Simulation summary

RPBE on rescaled r²SCAN geometries gives cleavage along a (100) plane decorated with H interstitials in Mo (Im-3m) (10.07 H per nm² or 1 per primitive cell of the plane, neutral cell, cut between atomic planes 1.58 Å apart) (remark: not checked against measurements; may be of another magnetic state) a rigid ΔW<sub>sep</sub> per H atom (doped minus pure crystal) of -0.78 eV, a critical stress σ<sub>c</sub> for rigid cleavage, estimated at the r²SCAN peak-stress opening of 30.1 GPa and a peak traction change Δσ<sub>max</sub>/σ<sub>max</sub>,0 relative to the pure crystal (estimated at the r²SCAN peak opening) of -18.8 %.
r²SCAN+rVV10 on r²SCAN geometries predicts that cleavage along a (111) plane decorated with H interstitials in Ir (Fm-3m) (3.91 H per nm² or 1 per 4 primitive cells of the plane, neutral cell, cut between atomic planes 2.22 Å apart) (remark: not checked against measurements) has a rigid ΔW<sub>sep</sub> per H atom (doped minus pure crystal) of -1.40 eV, a critical stress σ<sub>c</sub> for rigid cleavage, estimated at the r²SCAN peak-stress opening of 38.9 GPa and a peak traction change Δσ<sub>max</sub>/σ<sub>max</sub>,0 relative to the pure crystal (estimated at the r²SCAN peak opening) of -13.7 %.